Calculated properties

(0001)-oriented beta-Si3N4 with surface concentrations of 6.0 NH2/nm2 and 6.0 NH/nm2, reaction N-H* + P(NMe2)3 → N-P(NMe2)2* + HNMe2 (first ligand exchange), lateral cell size 1.50 nm² by HSE06-D3(BJ)//r2SCAN+rVV10 (remark: r2SCAN+rVV10 missed its lab check on barriers) => activation barrier (from the adsorbed state) 1.98 eV, transition-state energy (relative to the separated reactants) 1.29 eV, reverse barrier (from the adsorbed products) 2.29 eV, overall barrier (largest rise from any state to a later one, desorption included) 1.98 eV
gaseous Mo(vtms)(CO)4, name: tetracarbonyl(vinyltrimethylsilane)molybdenum by r2SCAN-D4//ωB97X-D3(BJ) (remark: not checked against measurements; a structure keeps a stray imaginary mode) => vertical ionization energy 7.71 eV, adiabatic ionization energy 7.51 eV, vertical electron affinity 0.77 eV, adiabatic electron affinity 1.74 eV